First-principles data

Task: estimate the RPA@PBEsol result for Cd1 Mn1 Pd1 Ti1 [#47] (remark: doubtful: it includes the strain energy of another functional's geometry).
Answer: mixing energy relative to TiMn2Cd and TiPd2Cd in the P4/mmm structure 5.668 meV atom⁻¹